* O7 Ru2 Tl2 in Fd-3m: r2SCAN meta-GGA mean Bader charge (Tl) 1.53 e, mean Bader charge (Ru) 2.00 e, mean Bader charge (O) -1.01 e
* Br6 Li1 Pb2 in Pnnm: r2SCAN+rVV10 colour CIELAB (L*) 42, colour CIELAB (a*) 2, colour CIELAB (b*) -1, colour CIELAB (C*) 2